DFT results

compound  symmetry  system  theory  min. optical phonon freq. at Γ (imag. as negative) [cm-1]
marcasite-type NiSb₂  -  -  r²SCAN  88.57
SnGeO4  Cmmm  +2% biaxial strain in the (001) plane, other dimensions held  LDA  126.0
Sn2HfTiO6  Amm2  -  PBEsol  -99.62
KAgAl2F8  Cmmm  -  PET-MAD-S 1.6+D3(BJ) (machine-learned potential)  -110.1
NbAlSr₂O₆  P4/mmm  -  MACE-MPA-0 (machine-learned potential)  55.90
GaAlP2  R3m  -  PBEsol  89.67
VTaAsP  Imm2  -  PET-OMat-S (machine-learned potential)  164.7
GaAlAs₂  P-4m2  -  PBEsol  58.16